Relaxed structures from a DFT study of Ag at the Σ9 (114)[1-10] symmetric tilt grain boundary in fcc Rh

They can include metastable forms and reference structures, such as a clean host or a free molecule. Learned potentials proposed many of the starting structures, and made any amorphous part.

A bicrystal and its third vector (AgRh215), relaxed in r2SCAN:
216
Lattice="10.7498 0 0 5.3749 11.4019 0.0045 0 0.0097 24.5229" pbc="T T T"
Rh 3.36 2.845 0.065
Rh 6.047 2.843 0.064
Rh 8.734 2.843 0.064
Rh 11.421 2.845 0.065
Rh 6.047 10.679 0.655
Rh 8.734 10.679 0.655
Rh 11.421 10.68 0.658
Rh 14.109 10.68 0.658
Rh 3.359 6.333 1.081
Rh 6.047 6.33 1.081
Rh 8.734 6.33 1.081
Rh 11.421 6.333 1.081
Rh 2.016 1.374 1.722
Rh 4.703 1.372 1.722
Rh 7.39 1.373 1.723
Rh 10.078 1.372 1.722
Rh 2.015 4.125 2.22
Rh 4.701 4.127 2.223
Rh 7.39 4.125 2.223
Rh 10.078 4.126 2.224
Rh 6.045 8.625 2.243
Rh 8.733 8.625 2.243
Rh 11.422 8.627 2.243
Rh 14.107 8.627 2.244
Rh 6.045 11.062 3.193
Rh 8.736 11.062 3.193
Rh 11.422 11.064 3.198
Rh 14.108 11.064 3.198
Rh 4.702 6.623 3.375
Rh 7.391 6.623 3.375
Rh 10.079 6.623 3.375
Rh 12.765 6.622 3.376
Rh 3.359 2.268 3.838
Rh 6.048 2.27 3.838
Rh 8.733 2.269 3.838
Rh 11.422 2.268 3.838
Rh 4.704 9.166 4.447
Rh 7.39 9.165 4.447
Rh 10.076 9.166 4.447
Rh 12.765 9.168 4.451
Rh 6.047 4.727 4.65
Rh 8.732 4.727 4.65
Rh 3.358 4.728 4.652
Rh 11.422 4.728 4.652
Rh 2.016 0.374 5.321
Rh 4.711 0.375 5.321
Rh 7.391 0.375 5.328
Rh 10.071 0.375 5.321
Rh 6.044 7.223 5.628
Rh 8.738 7.222 5.628
Rh 11.423 7.229 5.631
Rh 14.108 7.229 5.631
Rh 2.015 2.846 6.131
Rh 7.39 2.848 6.126
Rh 4.706 2.852 6.116
Rh 10.074 2.852 6.116
Rh 6.046 9.876 6.631
Rh 8.735 9.876 6.631
Rh 11.42 9.879 6.639
Rh 14.111 9.879 6.639
Rh 4.705 5.327 6.921
Rh 7.39 5.324 6.925
Rh 10.076 5.327 6.92
Rh 12.765 5.325 6.926
Rh 0.665 0.969 7.568
Rh 3.367 0.97 7.568
Rh 6.045 0.972 7.601
Rh 8.737 0.972 7.601
Rh 4.704 7.941 7.817
Rh 7.391 7.927 7.814
Rh 10.077 7.941 7.817
Rh 12.766 7.938 7.816
Rh 6.044 3.428 8.401
Rh 8.737 3.428 8.401
Rh 3.369 3.453 8.375
Rh 11.412 3.454 8.375
Rh 7.391 10.446 8.875
Rh 10.065 10.496 8.901
Rh 12.765 10.484 8.892
Rh 15.466 10.495 8.901
Rh 3.36 6.044 9.06
Rh 6.045 6.028 9.055
Rh 8.735 6.028 9.055
Rh 11.42 6.044 9.06
Rh 7.391 1.578 10.029
Rh 6.046 8.463 10.024
Rh 8.737 8.462 10.024
Rh 11.422 8.482 10.023
Rh 14.111 8.482 10.023
Ag 2.016 1.559 10.075
Rh 4.762 1.577 10.075
Rh 10.021 1.576 10.075
Rh 4.693 4.31 10.515
Rh 7.391 4.314 10.518
Rh 10.088 4.31 10.515
Rh 12.766 4.343 10.536
Rh 6.037 10.705 11.238
Rh 8.745 10.704 11.238
Rh 11.423 10.767 11.194
Rh 14.108 10.767 11.194
Rh 3.361 6.42 11.597
Rh 6.046 6.405 11.589
Rh 8.734 6.405 11.589
Rh 11.419 6.42 11.597
Rh 3.365 2.914 12.247
Rh 6.043 2.894 12.218
Rh 8.737 2.893 12.218
Rh 11.414 2.913 12.246
Rh 4.698 8.54 12.343
Rh 7.389 8.531 12.345
Rh 10.081 8.54 12.344
Rh 12.764 8.558 12.334
Rh 2.015 0.742 12.919
Rh 4.698 0.75 12.911
Rh 7.389 0.75 12.908
Rh 10.082 0.75 12.912
Rh 4.706 5.114 13.368
Rh 7.39 5.1 13.36
Rh 10.074 5.114 13.368
Rh 12.765 5.107 13.362
Rh 6.045 10.042 13.988
Rh 8.735 10.042 13.988
Rh 11.421 10.051 13.981
Rh 14.108 10.051 13.981
Rh 2.016 2.802 14.518
Rh 4.707 2.802 14.519
Rh 7.391 2.802 14.513
Rh 10.074 2.802 14.519
Rh 6.048 7.297 14.512
Rh 8.734 7.297 14.512
Rh 11.421 7.303 14.505
Rh 14.111 7.303 14.504
Rh 2.015 0.358 15.463
Rh 4.704 0.362 15.457
Rh 7.39 0.362 15.454
Rh 10.077 0.362 15.457
Rh 3.358 4.803 15.654
Rh 6.048 4.803 15.655
Rh 8.733 4.802 15.655
Rh 11.423 4.803 15.654
Rh 4.702 9.159 16.112
Rh 7.391 9.158 16.112
Rh 10.081 9.159 16.112
Rh 12.766 9.158 16.108
Rh 3.36 2.256 16.716
Rh 6.046 2.255 16.714
Rh 8.734 2.255 16.714
Rh 11.421 2.256 16.716
Rh 4.702 6.698 16.93
Rh 7.39 6.698 16.931
Rh 10.077 6.698 16.93
Rh 12.764 6.699 16.928
Rh 6.045 11.046 17.592
Rh 8.735 11.046 17.592
Rh 11.422 11.046 17.592
Rh 14.108 11.046 17.592
Rh 2.016 4.197 17.903
Rh 4.704 4.197 17.903
Rh 7.391 4.195 17.904
Rh 10.077 4.197 17.903
Rh 6.046 8.575 18.397
Rh 8.734 8.575 18.397
Rh 11.422 8.574 18.396
Rh 14.108 8.574 18.396
Rh 2.015 1.545 18.898
Rh 4.704 1.544 18.898
Rh 7.39 1.544 18.898
Rh 10.076 1.544 18.899
Rh 3.36 6.101 19.201
Rh 6.047 6.101 19.2
Rh 8.734 6.101 19.2
Rh 11.421 6.101 19.201
Rh 7.391 10.45 19.865
Rh 10.078 10.449 19.867
Rh 12.766 10.449 19.867
Rh 15.454 10.449 19.867
Rh 3.359 3.483 20.083
Rh 6.046 3.483 20.084
Rh 8.734 3.483 20.084
Rh 11.421 3.484 20.083
Rh 4.701 7.99 20.679
Rh 7.389 7.99 20.679
Rh 10.077 7.99 20.679
Rh 12.764 7.99 20.679
Rh 0.672 0.939 21.151
Rh 3.358 0.939 21.15
Rh 6.046 0.939 21.152
Rh 8.734 0.939 21.152
Rh 4.702 5.382 21.331
Rh 7.39 5.382 21.33
Rh 10.078 5.382 21.331
Rh 12.765 5.382 21.331
Rh 2.015 2.944 22.285
Rh 4.702 2.944 22.286
Rh 7.39 2.943 22.285
Rh 10.078 2.944 22.286
Rh 6.045 9.845 22.3
Rh 8.734 9.845 22.3
Rh 11.421 9.844 22.299
Rh 14.107 9.844 22.3
Rh 3.36 7.098 22.797
Rh 6.047 7.098 22.797
Rh 8.734 7.098 22.797
Rh 11.421 7.098 22.797
Rh 2.016 0.649 23.444
Rh 4.703 0.649 23.444
Rh 7.39 0.649 23.445
Rh 10.078 0.649 23.444
Rh 4.704 5 23.868
Rh 7.39 5.001 23.867
Rh 10.077 5 23.868
Rh 12.766 5.001 23.868
Rh 4.703 8.562 24.463
Rh 7.39 8.561 24.463
Rh 10.078 8.562 24.463
Rh 12.766 8.563 24.461

A bicrystal and its third vector (Rh216), relaxed in r2SCAN:
216
Lattice="10.7498 0 0 5.3749 11.4019 0 0 0 24.4987" pbc="T T T"
Rh 3.359 2.841 0.063
Rh 6.047 2.841 0.063
Rh 8.734 2.841 0.063
Rh 11.422 2.841 0.063
Rh 6.047 10.679 0.657
Rh 8.734 10.679 0.657
Rh 11.422 10.679 0.657
Rh 14.109 10.679 0.657
Rh 3.359 6.329 1.079
Rh 6.047 6.329 1.079
Rh 8.734 6.329 1.079
Rh 11.422 6.329 1.079
Rh 2.016 1.375 1.725
Rh 4.703 1.375 1.725
Rh 7.39 1.375 1.725
Rh 10.078 1.375 1.725
Rh 2.016 4.124 2.222
Rh 4.703 4.124 2.222
Rh 7.39 4.124 2.222
Rh 10.078 4.124 2.222
Rh 6.047 8.623 2.24
Rh 8.734 8.623 2.24
Rh 11.422 8.623 2.24
Rh 14.109 8.623 2.24
Rh 6.047 11.062 3.194
Rh 8.734 11.062 3.194
Rh 11.422 11.062 3.194
Rh 14.109 11.062 3.194
Rh 4.703 6.619 3.372
Rh 7.39 6.619 3.372
Rh 10.078 6.619 3.372
Rh 12.765 6.619 3.372
Rh 3.359 2.267 3.842
Rh 6.047 2.267 3.842
Rh 8.734 2.267 3.842
Rh 11.422 2.267 3.842
Rh 4.703 9.164 4.442
Rh 7.39 9.164 4.442
Rh 10.078 9.164 4.442
Rh 12.765 9.164 4.442
Rh 3.359 4.726 4.653
Rh 6.047 4.726 4.653
Rh 8.734 4.726 4.653
Rh 11.422 4.726 4.653
Rh 2.016 0.379 5.324
Rh 4.703 0.379 5.324
Rh 7.39 0.379 5.324
Rh 10.078 0.379 5.324
Rh 6.047 7.224 5.625
Rh 8.734 7.224 5.625
Rh 11.422 7.224 5.625
Rh 14.109 7.224 5.625
Rh 2.016 2.85 6.125
Rh 4.703 2.85 6.125
Rh 7.39 2.85 6.125
Rh 10.078 2.85 6.125
Rh 6.047 9.879 6.624
Rh 8.734 9.879 6.624
Rh 11.422 9.879 6.624
Rh 14.109 9.879 6.624
Rh 4.703 5.322 6.925
Rh 7.39 5.322 6.925
Rh 10.078 5.322 6.925
Rh 12.765 5.322 6.925
Rh 0.672 0.975 7.596
Rh 3.359 0.975 7.596
Rh 6.047 0.975 7.596
Rh 8.734 0.975 7.596
Rh 4.703 7.938 7.807
Rh 7.39 7.938 7.807
Rh 10.078 7.938 7.807
Rh 12.765 7.938 7.807
Rh 3.359 3.433 8.407
Rh 6.047 3.433 8.407
Rh 8.734 3.433 8.407
Rh 11.422 3.433 8.407
Rh 7.39 10.484 8.877
Rh 10.078 10.484 8.877
Rh 12.765 10.484 8.877
Rh 15.453 10.484 8.877
Rh 3.359 6.041 9.056
Rh 6.047 6.041 9.056
Rh 8.734 6.041 9.056
Rh 11.422 6.041 9.056
Rh 2.016 1.577 10.028
Rh 4.703 1.577 10.028
Rh 7.39 1.577 10.028
Rh 10.078 1.577 10.028
Rh 6.047 8.48 10.009
Rh 8.734 8.48 10.009
Rh 11.422 8.48 10.009
Rh 14.109 8.48 10.009
Rh 4.703 4.326 10.525
Rh 7.39 4.326 10.525
Rh 10.078 4.326 10.525
Rh 12.765 4.326 10.525
Rh 6.047 10.773 11.17
Rh 8.734 10.773 11.17
Rh 11.422 10.773 11.17
Rh 14.109 10.773 11.17
Rh 3.359 6.424 11.593
Rh 6.047 6.424 11.593
Rh 8.734 6.424 11.593
Rh 11.422 6.424 11.593
Rh 3.359 2.86 12.187
Rh 6.047 2.86 12.187
Rh 8.734 2.86 12.187
Rh 11.422 2.86 12.187
Rh 4.703 8.561 12.312
Rh 7.39 8.561 12.312
Rh 10.078 8.561 12.312
Rh 12.765 8.561 12.312
Rh 2.016 0.723 12.906
Rh 4.703 0.723 12.906
Rh 7.39 0.723 12.906
Rh 10.078 0.723 12.906
Rh 4.703 5.072 13.328
Rh 7.39 5.072 13.328
Rh 10.078 5.072 13.328
Rh 12.765 5.072 13.328
Rh 6.047 10.027 13.974
Rh 8.734 10.027 13.974
Rh 11.422 10.027 13.974
Rh 14.109 10.027 13.974
Rh 2.016 2.779 14.489
Rh 4.703 2.779 14.489
Rh 7.39 2.779 14.489
Rh 10.078 2.779 14.489
Rh 6.047 7.278 14.471
Rh 8.734 7.278 14.471
Rh 11.422 7.278 14.471
Rh 14.109 7.278 14.471
Rh 2.016 0.34 15.443
Rh 4.703 0.34 15.443
Rh 7.39 0.34 15.443
Rh 10.078 0.34 15.443
Rh 3.359 4.783 15.622
Rh 6.047 4.783 15.622
Rh 8.734 4.783 15.622
Rh 11.422 4.783 15.622
Rh 4.703 9.134 16.091
Rh 7.39 9.134 16.091
Rh 10.078 9.134 16.091
Rh 12.765 9.134 16.091
Rh 3.359 2.238 16.692
Rh 6.047 2.238 16.692
Rh 8.734 2.238 16.692
Rh 11.422 2.238 16.692
Rh 4.703 6.676 16.902
Rh 7.39 6.676 16.902
Rh 10.078 6.676 16.902
Rh 12.765 6.676 16.902
Rh 6.047 11.023 17.573
Rh 8.734 11.023 17.573
Rh 11.422 11.023 17.573
Rh 14.109 11.023 17.573
Rh 2.016 4.178 17.875
Rh 4.703 4.178 17.875
Rh 7.39 4.178 17.875
Rh 10.078 4.178 17.875
Rh 6.047 8.551 18.374
Rh 8.734 8.551 18.374
Rh 11.422 8.551 18.374
Rh 14.109 8.551 18.374
Rh 2.016 1.523 18.873
Rh 4.703 1.523 18.873
Rh 7.39 1.523 18.873
Rh 10.078 1.523 18.873
Rh 3.359 6.08 19.175
Rh 6.047 6.08 19.175
Rh 8.734 6.08 19.175
Rh 11.422 6.08 19.175
Rh 7.39 10.427 19.846
Rh 10.078 10.427 19.846
Rh 12.765 10.427 19.846
Rh 15.453 10.427 19.846
Rh 3.359 3.463 20.056
Rh 6.047 3.463 20.056
Rh 8.734 3.463 20.056
Rh 11.422 3.463 20.056
Rh 4.703 7.968 20.657
Rh 7.39 7.968 20.657
Rh 10.078 7.968 20.657
Rh 12.765 7.968 20.657
Rh 0.672 0.918 21.126
Rh 3.359 0.918 21.126
Rh 6.047 0.918 21.126
Rh 8.734 0.918 21.126
Rh 4.703 5.361 21.305
Rh 7.39 5.361 21.305
Rh 10.078 5.361 21.305
Rh 12.765 5.361 21.305
Rh 2.016 2.922 22.259
Rh 4.703 2.922 22.259
Rh 7.39 2.922 22.259
Rh 10.078 2.922 22.259
Rh 6.047 9.825 22.277
Rh 8.734 9.825 22.277
Rh 11.422 9.825 22.277
Rh 14.109 9.825 22.277
Rh 3.359 7.075 22.774
Rh 6.047 7.075 22.774
Rh 8.734 7.075 22.774
Rh 11.422 7.075 22.774
Rh 2.016 0.629 23.42
Rh 4.703 0.629 23.42
Rh 7.39 0.629 23.42
Rh 10.078 0.629 23.42
Rh 4.703 4.978 23.842
Rh 7.39 4.978 23.842
Rh 10.078 4.978 23.842
Rh 12.765 4.978 23.842
Rh 4.703 8.542 24.436
Rh 7.39 8.542 24.436
Rh 10.078 8.542 24.436
Rh 12.765 8.542 24.436

A bicrystal and its third vector (Rh54), relaxed in r2SCAN:
{"group": "Pnnm", "cell": {"a": 11.402, "b": 24.507, "c": 2.687}, "sites": [["Rh", "2b", 0, 0, 0.5], ["Rh", "4g", 0.0003, 0.2475, 0], ["Rh", "4g", 0.0066, 0.6586, 0.5], ["Rh", "4g", 0.0511, 0.0931, 0], ["Rh", "4g", 0.054, 0.5687, 0], ["Rh", "4g", 0.1119, 0.8406, 0.5], ["Rh", "4g", 0.1163, 0.4796, 0.5], ["Rh", "4g", 0.129, 0.1796, 0.5], ["Rh", "4g", 0.1646, 0.9399, 0], ["Rh", "4g", 0.1692, 0.3877, 0], ["Rh", "4g", 0.1871, 0.7231, 0.5], ["Rh", "4g", 0.1948, 0.2941, 0.5], ["Rh", "4g", 0.2169, 0.0326, 0.5], ["Rh", "4g", 0.2205, 0.6196, 0.5]]}
